Calculated properties

PrPt3B (space group P4mm) | r2SCAN | density ρ: 14.78 g/cm^3 | E_hull (compound itself excluded from the hull): -35 meV atom⁻¹ | total DOS at the Fermi energy: 0.12 per eV per atom
SnGeS2 (space group Cm) | HSE06 with spin-orbit coupling | valley splitting at the valence band maximum (HSE06): 27 meV | difference between the minimum direct gap and the fundamental gap (HSE06+SOC): 0.08 eV